First-principles data

formula	space group	method	remark	energy difference ΔE with respect to the Pnma phase [meV atom⁻¹]
tetragonal Np (neptunium)	P4/nmm	LDA (VWN)	doubtful: it includes the strain energy of another functional's geometry	93.18
rhombohedral IrGa	R-3m	WC	doubtful: it includes the strain energy of another functional's geometry	17.13